First-principles data

We ran r2SCAN meta-GGA on Zr segregated at the Σ9 (221)[11̄0] symmetric tilt grain boundary in bcc Mo (substituting on the most open Mo site, one solute atom per 0.89 nm²) (remark: this method missed its lab check) and found that its solute segregation energy, referenced to a substitutional site in bulk Mo (negative values favour segregation) is -1.49 eV.